Simulation summary

Q: What does HSE06 on r2SCAN geometries give for an O atom (bonded to 1 In, 1 Ga and 1 Zn; 3.89 Å from the defect) at interstitial H (charge +1; as a hydroxyl; nearest metals Zn at 2.3 Å, Ga at 2.6 Å, In at 2.6 Å, In at 2.7 Å and Ga at 2.9 Å) in a-InGaZnO (In:Ga:Zn = 2:3:1) (remark: such values missed their lab check; a learned potential made the glass)?
A: The ¹⁷O QCC (C_Q) is 4.86 MHz.

Task: estimate the r2SCAN+rVV10//rev-vdW-DF2 result for iodine transfer to the surface (SiI2* → SiI* + I*) on Si-terminated NbSi2(10-12) with an initial Si adatom density of 15.6 nm⁻² (slab area 1.53 × 10⁻¹⁴ cm² per cell) (remark: the same calculation in rev-vdW-DF2 missed its lab check on clean surfaces' barriers; the layer has a lower arrangement that the search missed; the surface itself rearranges; the layer is metastable; the clean surface's value is doubtful).
Answer: change in apparent activation energy relative to the clean surface, both measured from the gas phase -0.18 eV

Task: estimate the HSE06 ΔSCF on r2SCAN+rVV10 geometries result for a Si atom (in SiH2; bonded to 2 H, and to 2 O of the surface) of reacted SiH2 (turned into H3OSi (with OH from the slab, on O)) on amorphous HfO2 bearing 6.7 OH groups per square nanometer (surface coverage 0.84 nm⁻²) (remark: its lab check passed, but had no case like this; one small patch, and a learned potential made the glass; other products may be lower; less sure, as electrons probably drifted into a level that the hole pulls down).
Answer: Si 2p3/2 core ionization energy (relative to the vacuum level of the surface with no adsorbate, calibrated using one experimental peak) 106.00 eV

Task: estimate the HSE06 result for a Mo substitutional on Ga in GaN (charge +1, spin 1, about C3v symmetry, nucleus: Ga with 4 N at 1.94 to 1.98 Å, 3.27 Å from the atom with the most spin, mean of 3 alike) (remark: the isotropic part lacks core polarization).
Answer: principal value of A(⁶⁹Ga) closest to zero 29.8 MHz, middle principal value of A(⁶⁹Ga) by magnitude 30.0 MHz and largest-magnitude principal value of the ⁶⁹Ga hyperfine tensor 36.3 MHz

Task: estimate the r2SCAN ΔSCF on r2SCAN+rVV10 geometries result for a Cl atom (in Cl5Si2; bonded to Si; one of 4 alike) of reacted Si2Cl6 (split into Cl5Si2 (on Al) and Cl (on Al)) on clean Al(111) (surface coverage 0.91 nm⁻²) (remark: its lab check passed, but had no case like this; other products may be lower; a charge-transfer final state, so the main line may lie higher).
Answer: Cl 2p3/2 core-level binding energy relative to EF (calibrated against one experimental peak) 199.93 eV

Task: estimate the HSE06 on r2SCAN geometries result for an O atom (bonded to 2 In, 1 Ga and 1 Zn; 3.39 Å from the defect) at interstitial H (charge +1; as a hydroxyl; nearest metals Ga at 2.4 Å, In at 2.5 Å, In at 2.8 Å, In at 2.9 Å and In at 3.0 Å) in a-InGaZnO (In:Ga:Zn = 3:2:1) (remark: such values missed their lab check; a learned potential made the glass).
Answer: ¹⁷O QCC (C_Q) -2.55 MHz

Task: estimate the r2SCAN with half a core hole result for an O atom (neighbours In at 2.05 Å (which has 6 O), In at 2.08 Å (6 O), In at 2.15 Å (6 O)) in amorphous In-Ga oxide (In:Ga = 2:1) (defect-free, quenched sample 6, 1 eV broadening, energy scale calibrated to ZnO's measured peak) (remark: not checked against measurements; a learned potential made the glass).
Answer: absolute height of the 1st of 3 peaks in the oxygen K-edge absorption spectrum 1.04 Mb, maximum cross-section σ_max of O K-edge absorption peak 2 of 3 0.78 Mb and absolute height of the 3rd of 3 oxygen K-edge absorption peaks 0.95 Mb

Task: estimate the r2SCAN on r2SCAN+rVV10 geometries result for a free-standing (111) slab of polar orthorhombic (Pca21) HfO2 with 6 cation layers (polar c axis, 1 OH⁻ and 1 H⁺ on the positive and negative faces respectively, doping 2 La_Hf and 1 O vacancy per 45 Å², dopants at the negative-face surface cation layer) (remark: not checked against measurements; includes a lasting rearrangement of the host; sensitive to the arrangement of H).
Answer: dopant-induced shift in the vacuum-level step ΔE_vac (P+ surface minus P− surface) 0.67 eV